{"formula": "a-SiO₂ with a surface OH coverage of 4.1 per nm²", "case": "reaction O-H* + MoF6 → O-MoF5* + HF at a full inhibitor layer of ethanol (bound by EtOH + OH* → C2H5O* + H2O; 3.4 per nm²), less one molecule per cell,, A = 1.45 nm², P = 10 Pa", "xc": "transition-state theory on optB88-vdW//r²SCAN+rVV10", "remark": "not checked against measurements; one patch of a glass that a learned potential made; the slab has a lower form; with estimated vibrations", "Arrhenius Ea of the reaction from the adsorbed state at 400 °C [eV]": 0.63, "log10 of the surface reaction rate constant relative to the adsorbed state, k in s⁻¹, T = 400 °C": 5.8, "log10 kr (reverse reaction, kr in s⁻¹) at 400 °C": 12.1, "log10 of the reaction probability at 400 °C": -7.3}
{"formula": "ZnMe2 adsorbed on fluorinated α-Al2O3(0001), with 15.3 bridging F per nm²", "case": "molecular adsorption, coverage 0.73 nm⁻²", "xc": "RPBE-D3//r²SCAN+rVV10", "remark": "not checked against measurements", "adsorption energy (negative if bound) [eV]": -0.32}